With rev-vdW-DF2, we obtain for the reaction Hf(CH3O)(MeCp)2(CH3)* → Hf(CH3O)(MeCp)2* + CH3* on Hf/N-terminated HfN(100) (remark: DFT didn't follow the whole path) a dTS(Hf-C), breaking bond of 4.08 Å, a magnitude of the TS imaginary frequency with the slab atoms held fixed of 178 cm^-1, a net Bader charge of the adsorbate at the transition state of -0.97 e and a ΔZPE‡ (forward) of 0.02 eV.